At the LAK with a full core hole on r2SCAN geometries level, an O atom (neighbours Ga at 1.97 Å (which has 4 O), Ga at 1.99 Å (4 O), Ga at 2.02 Å (4 O), Zn at 2.20 Å (5 O); 2.43 Å from the defect) at an O vacancy (charge +2; the missing O was bonded to 1 Ga and 2 Zn; nearest metals Zn at 1.9 Å, Ga at 2.1 Å, Zn at 2.6 Å, Zn at 2.8 Å and Zn at 3.3 Å) in non-crystalline InGaZnO4 (remark: such values missed their lab check; a learned potential made the glass) shows an O K-edge onset energy relative to that of the same atom in the defect-free cell of 0.25 eV and a centre-of-gravity shift of the O K-edge absorption spectrum with respect to the same atom in the defect-free cell of -0.03 eV.